| Formula | Symmetry | Case | Theory | Remark | Result |
|---|---|---|---|---|---|
| H₄SnNCl₃ | No. 146 | P = 4.5 GPa | rVV10 | - | lowest ω_opt(Γ) (< 0 if imaginary) 49.92 cm-1 |
| Ba₃In₂As₃P | No. 5 | P = 1 GPa | HSE06 hybrid DFT | - | lowest ω_opt(Γ) (< 0 if imaginary) 42.18 cm-1 |
| In₂Ga₃BSb₆ | No. 25 | - | r2SCAN meta-GGA | - | lowest ω_opt(Γ) (< 0 if imaginary) 32.75 cm-1 |
| CaPdZn₆ | No. 123 | - | r2SCAN meta-GGA | - | lowest ω_opt(Γ) (< 0 if imaginary) 29.09 cm-1 |
| Sc₂TiGeC | No. 123 | - | r2SCAN meta-GGA | doubtful | lowest ω_opt(Γ) (< 0 if imaginary) 102.7 cm-1 |
| GeAs₂STe₃ | No. 160 | - | r2SCAN+rVV10 | - | lowest ω_opt(Γ) (< 0 if imaginary) 17.85 cm-1 |
| Ti₂Nb₄C₃ | No. 164 | - | PET-OMAD-S (machine-learned potential) | - | lowest ω_opt(Γ) (< 0 if imaginary) 44.67 cm-1 |
| ScHfSbO₆ | No. 149 | - | r2SCAN meta-GGA | - | lowest ω_opt(Γ) (< 0 if imaginary) 71.33 cm-1; average ε_∞ 4.212; directionally averaged long-wavelength refractive index 2.052; linear birefringence (e-ray index minus o-ray index) -0.156 |
| Pb₂ZnO₃ | No. 71 | - | r2SCAN meta-GGA | - | lowest ω_opt(Γ) (< 0 if imaginary) -151.2 cm-1 |
| Al7P3As2Sb2 | R3m | - | GGA-PBEsol | - | lowest ω_opt(Γ) (< 0 if imaginary) 35.76 cm-1; direction-averaged lattice contribution to the thermal conductivity at room temperature 19.38 W/m-K; lattice thermal conductivity perpendicular to the c axis at room temperature 23.60 W/m-K; direction-averaged lattice contribution to the thermal conductivity at room temperature with every element isotopically pure 19.48 W/m-K |
| InGa3As3N | Pm | +3.6% uniaxial strain along [001], other dimensions held | GGA-PBEsol | - | lowest ω_opt(Γ) (< 0 if imaginary) 54.11 cm-1 |
| Na₂Al₂SSe₃ | No. 5 | - | PET-OMAD-S (machine-learned potential) | - | lowest ω_opt(Γ) (< 0 if imaginary) 59.16 cm-1 |
| CdHg₃Te₄ | No. 160 | - | r2SCAN meta-GGA | - | lowest ω_opt(Γ) (< 0 if imaginary) 17.78 cm-1; lattice thermal conductivity perpendicular to the c axis at room temperature 1.135 W/m-K |
| Au5Al | Cmmm | - | HSE06 hybrid DFT | - | lowest ω_opt(Γ) (< 0 if imaginary) 51.48 cm-1 |
| Cd₂SnPbGe₂P₂As₂ | No. 1 | (100) in-plane biaxial strain of -1.6% | GGA-PBEsol | - | lowest ω_opt(Γ) (< 0 if imaginary) 26.88 cm-1 |
| H6O2ICl | R3m | -3% biaxial strain in the (0001) plane | optB88-vdW | doubtful: it relaxed to a cell whose proportions differ from the given one's by over 8% | lowest ω_opt(Γ) (< 0 if imaginary) 85.71 cm-1 |